MACE-MPA-0 (machine-learned potential) predicts that AlGa2BAs4 (Pm, monoclinic) (uniaxial strain ∥ [100]: -0.75%) has a V/N of 21.0 Å^3/atom. As measured, GdN (Fm-3m) at ambient pressure has a saturation moment per atom of 3.3 μB (0 K). PBEsol predicts that GdN (Fm-3m, cubic) (under 8 GPa) has a total magnetic moment per atom of 3.50 μB/atom. HSE06 predicts that 2H-CoAgO2 (P63/mmc, hexagonal) (+2.25% (0001) biaxial strain, out-of-plane dimension fixed) (remark: doubtful: the step to a band edge, which was taken from another method's bands, may not hold here) has a theoretical smallest direct gap of 2.989 eV. PBEsol gives GaYMg (P-62m, hexagonal) a ΔHf of -0.54 eV atom⁻¹. MACE-MPA-0 (machine-learned potential) predicts that NbTiO4 (Pmma, orthorhombic) (uniaxial strain ∥ [010]: -1.5%) has an energy difference ΔE with respect to the unstrained lattice of 0.575 meV/atom and a uniaxial stress (+ tensile, − compressive) of -0.639 GPa. PBEsol gives MoVTi2N2 (Imm2, orthorhombic) (uniaxial strain ∥ [010]: +2%) a V/N of 11.8 Å^3/atom. PBEsol gives ordered Ba0.5Sr0.5ZrO3 (Pmm2, orthorhombic) (+1.5% (001) biaxial strain, out-of-plane dimension fixed) (remark: doubtful) a direction-averaged hole mass mh (harmonic mean) of 1.389 m0. PBE predicts that ordered LiTa0.5Nb0.5O3 (R-3, rhombohedral) (uniaxial strain ∥ [0001]: +3%) has a cell length a of 5.163 Å, a lattice parameter c of 14.27 Å, a calculated density of 5.803 g/cm^3, a nearest-neighbor distance averaged over all atoms of 2.003 Å, a minimum first-shell coordination distance d_min of Ta of 2.009 Å and a maximum distance from Ta to its first-shell neighbors of 2.009 Å.